{"formula": "CdAg3", "sg": "P-6m2", "xc": "DFT-HSE06", "density of states within about 0.2 eV of the Fermi level [states/eV per atom]": 0.219}